[r2SCAN on HSE06 geometries] gallium(III) arsenide (GaAs), Co interstitial, charge +1, spin 1, about Td symmetry, nucleus: Ga with 4 As at 2.45 to 2.47 Å, 4.71 Å from the atom with the most spin, mean of 12 alike (remark: the isotropic part lacks core polarization; in a test radical the isotropic part was over 25% off the all-electron value): isotropic ⁶⁹Ga hyperfine coupling a = 11.3 MHz, axial ⁶⁹Ga hyperfine coupling b (A∥ = a + 2b) = 0.94 MHz
[DD-PBE0 on HSE06 geometries] gallium(III) nitride (GaN), Li substitutional on Ga complexed with the Li interstitial, charge +1, spin 1, about Cs symmetry, nucleus: Ga with 4 N at 1.91 to 1.98 Å and 1 Li at 2.63 Å, 1.98 Å from the atom with the most spin, mean of 2 alike (remark: the isotropic part lacks core polarization): isotropic ⁶⁹Ga hyperfine coupling a = -45.8 MHz, axial ⁶⁹Ga hyperfine coupling b (A∥ = a + 2b) = 1.09 MHz
[r2SCAN on HSE06 geometries] beta-gallia, Os substitutional on Ga, charge +1, spin 1, on the Ga site with 6 O at a mean 2.00 Å, about Cs symmetry, nucleus: Ga with 4 O at 1.82 to 1.88 Å, 3.38 Å from the atom with the most spin, mean of 2 alike (remark: the isotropic part lacks core polarization; in a test radical the isotropic part was over 25% off the all-electron value): isotropic ⁶⁹Ga hyperfine coupling a = 21.9 MHz, axial ⁶⁹Ga hyperfine coupling b (A∥ = a + 2b) = 1.84 MHz